Simulation summary

According to r²SCAN+rVV10, NaCl-type TmBi has an average on-site IFC (Tm) of 93 N/m and an average on-site IFC (Bi) of 111 N/m.

According to r²SCAN, Sc2In in P63/mmc has an average on-site IFC (Sc) of 79 N/m and an average on-site IFC (In) of 94 N/m.

According to r²SCAN, orthorhombic BiTaO₄ in Pnna has an average on-site IFC (Bi) of 221 N/m, an average on-site IFC (Ta) of 482 N/m and an average on-site IFC (O) of 209 N/m.

At the r²SCAN level, cubic ordered Ga₀.₂₅Al₀.₇₅P in P-43m shows an average on-site IFC (Ga) of 164 N/m, an average on-site IFC (Al) of 182 N/m and an average on-site IFC (P) of 200 N/m.